trigonal TiV$_3$C$_2$ (No. 156) | GGA-PBEsol | lowest optical phonon at the zone centre (negative if imaginary): -49.40 cm⁻¹
tetragonal ZrWAg (No. 129) | GGA-PBEsol (remark: without LO-TO splitting) | top optical phonon: 210 cm⁻¹
monoclinic Ca$_2$HfZrAs$_4$ (No. 10) | HSE | lowest optical phonon at the zone centre (negative if imaginary): 76.83 cm⁻¹
tetragonal V$_2$Pd$_5$Pt (No. 139) | r²SCAN (remark: not the ground state) | volume: 14.6 Å³ per atom
Sn4AsSbBr2 (P2/m), on the lattice of Pb4AsSbBr2 | r²SCAN | mean distance to the nearest neighbour: 3.078 Å | mean distance from the Sn site to its 6 nearest neighbours: 3.201 Å
ZrInSeS (R3m) | r²SCAN | density of states within about 0.2 eV of the Fermi level: 0.474 states/eV per atom | mean Fermi velocity: 4.598 10⁵ m/s
Li2BaSbP (I4mm), on the lattice of Li2BaAsP | HSE | computed smallest direct gap: 0.577 eV
orthorhombic CaMgO$_2$ (No. 59), ε$_{biax}$ = +2.4% in the (001) plane, all other strains zero | r²SCAN | mean distance to the nearest neighbour: 2.205 Å | shortest distance from Ca to its first shell of neighbours: 2.330 Å | longest distance from Ca to its first shell of neighbours: 2.411 Å
monoclinic AsP$_3$Te$_6$ (No. 8) | HSE06+D3(BJ) | energy of formation: 0.10 eV per atom
AgScSe2 (I-42d) | AM05 | mean electron mass: 1.06 electron masses
Hf3NbTa4Ge4 (Amm2) | r²SCAN | energy of formation: -0.58 eV per atom
monoclinic RuPSe (No. 14) | r²SCAN | energy of formation: -0.54 eV per atom